Calculated properties

## m-HfO2, B_i defect, spin magnetic moments of 1 and 0 μB in charge states -2 and -3, respectively, metastable in charge state -2
DD-r2SCAN + one-dimensional multiphonon theory with HSE06 coupling results
remark: one charge is never the lowest (negative U); depends on where the coupling is taken; such values missed their lab check badly, and real capture can be far faster
direct nonradiative multiphonon electron capture cross section at room temperature, initial charge state -2: 5.3e-20 cm²